DFT results

## Al3IrMg2 (P6_3/mmc, #194), (10-10) surface, 4.5-Å-thick slab
MS-PBEl results
remark: doubtful: it includes the strain energy of another functional's geometry
γ_surf: 1.07 J m-2

## Al7Co2Fe2 (C2/m, #12)
DFT-PBEsol results
volume: 12.9 Å³ per atom

## Mo2S8TaV (Pmm2, #25), Cr_Mo center (site 2 of 2), 1-in-4 replacement
DFT (LDA) results
density of electronic states g(E) within roughly 0.4 eV on either side of the Fermi level: 0.562 states/eV per atom
total spin moment per cell: 0.001 μB
highest spin magnetic moment among all atomic sites: 0.001 μB

## RhSnSr (P4/nmm, #129), (100) surface, 9.0-Å-thick slab
PBEsol+DMFT results
largest persistent d-electron local moment in the paramagnet: 0.036 μB
largest instantaneous d-electron local moment: 1.121 μB
quasiparticle mass enhancement: 1.044

## AsCu2SSe2 (Cmc2_1, #36), (010) surface, 3.7-Å-thick slab
DFT-r2SCAN results
γ_surf: 0.15 J m-2

## Ni5O8 (C2/m, #12)
PET-OMat-S (machine-learned potential) results
remark: not the ground state
bulk modulus K: 112 GPa

## CoMg2RuSb2 (C2/c, #15), Fe_Co center, 1-in-4 replacement
BEEF-vdW results
density of electronic states g(E) within roughly 0.4 eV on either side of the Fermi level: 0.598 states/eV per atom
spin polarisation of the electronic states near the Fermi level: -6.89 %
total spin moment per cell: 3.87 μB
highest spin magnetic moment among all atomic sites: 2.365 μB

## P6Sc5Zr (C2/m, #12), (010) surface, 16.7-Å-thick slab
BEEF-vdW results
density of electronic states g(E) within roughly 0.2 eV on either side of the Fermi level: 0.225 states/eV per atom

## Ta7Mo (Cmmm), Hf substituting for Ta (next to 8 Ta), 3.57% Hf
DFT-r2SCAN results
cell length a: 6.613 Å
lattice constant b: 13.17 Å
c lattice constant: 3.276 Å
average nearest-neighbor distance at the 8-coordinate dopant site: 2.903 Å
relative variation of the volume per atom: 0.841 %

## LaPtAs (P-6m2), Ba substituting for La, 1 in 12
MS-PBEl results
density of electronic states g(E) within roughly 0.4 eV on either side of the Fermi level: 0.371 states/eV per atom

## Al3AsSb2 (I-4m2)
DFT-PBEsol results
C13: 44.27 GPa
C33: 86.48 GPa
C44: 39.98 GPa
Poisson's ratio from the Hill-averaged bulk and shear moduli: 0.272
calculated Vickers hardness (empirical relation): 4.768 GPa
polycrystalline longitudinal sound velocity: 4.960 km/s

## CrRh2Te4 (C2/m), (110) surface, 7.5 Å film
HISS results
total magnetic moment per atom: 0.57 μB/atom

## B20Na3 (P2/m, #10), F_B center (site 2 of 6), 1-in-40 replacement
DFT (LDA) results
remark: doubtful: it includes the strain energy of another functional's geometry
energy of substitution: 0.37 eV

## CaCu6Mg6 (P6/mmm, #191), neutral Ca_Mg center (12-fold site), 39-atom host supercell, chemical potentials taken from the elemental phases
DFT-PBEsol results
formation energy E_f: 1.19 eV

## AlCo2Cu2 (I4/mmm, #139)
DFT (LDA) results
computed band-gap energy: 0.00 eV

## Hg2S3Zn (Cmc2_1, #36), (010) surface, 7.0-Å-thick slab
WC results
computed minimum direct energy gap: 1.139 eV

## Be2MgN2 (P-3m1, #164)
DFT-r2SCAN results
heat of formation: -1.21 eV/atom

## Br2Ca3Cu2O4 (I4/mmm, #139), free-standing 2D crystal, 1L nanosheet
r2SCAN+D3(BJ)-ATM results
computed band-gap energy: 0.00 eV

## Ga2OY4 (I4/mmm, #139)
DFT (LDA) results
density of electronic states g(E) within roughly 0.2 eV on either side of the Fermi level: 0.533 states/eV per atom

## CrHfN3Ti (P3m1, #156), (11-20) surface, 9.2-Å-thick slab
DFT-HSE06 results
remark: not the ground state; doubtful: it includes the strain energy of another functional's geometry
γ_surf: 2.57 J m-2

## In3N7Sc2Y2 (C2/m, #12), neutral V_Y center, 42-site supercell
DFT-HSE06 results
remark: doubtful: the moment doesn't fit the electron count, so bands are partly filled on this k-mesh
computed largest gap near EF: 1.546 eV
computed energy separation between the highest filled and lowest empty states: 0.000 eV
total spin moment per cell: 2.5 μB
highest spin magnetic moment among all atomic sites: 0.442 μB

## BrCrSe (Pmmn, #59)
r2SCAN+rVV10 results
remark: doubtful
electron band mass: 0.72 m0

## Al4GaIr (I4_1/amd, #141)
DFT-PBEsol results
C33: 160.9 GPa
C44: 60.12 GPa
Poisson's ratio from the Hill-averaged bulk and shear moduli: 0.292
polycrystalline longitudinal sound velocity: 5.327 km/s
shear sound speed (polycrystalline): 2.886 km/s
Debye temperature from elastic wave velocities: 370.0 K

## ordered Zn0.5Cd0.25Hg0.25Te (I-42m, #121)
Stillinger-Weber (force field) results
bulk modulus K: 47 GPa